| Formula | Symmetry | System | Theory | Remark | Principal ²⁷Al hyperfine value (smallest in size) [MHz] | Principal ²⁷Al hyperfine value (middle in size) [MHz] | Principal ²⁷Al hyperfine value (largest in size) [MHz] |
|---|---|---|---|---|---|---|---|
| wurtzite AlN | P63mc | hydrogen at an interstitial site (H_i), charge 0, spin 1/2, about C3v symmetry, nucleus: Al with 4 N at 1.88 to 1.90 Å, 3.69 Å from the atom with the most spin, mean of 3 alike | hybrid DFT (HSE06) | this charge is never the stable one; the isotropic part lacks core polarization | 4.61 | 5.02 | 6.60 |
| α-Al2O3 | - | antimony on the aluminum site (Sb_Al), charge -1, spin 1/2, about C3 symmetry, nucleus: Al with 6 O at 1.90 to 1.94 Å, 3.13 Å from the atom with the most spin | hybrid DFT (HSE06) | the isotropic part lacks core polarization | -3.53 | -5.09 | -5.09 |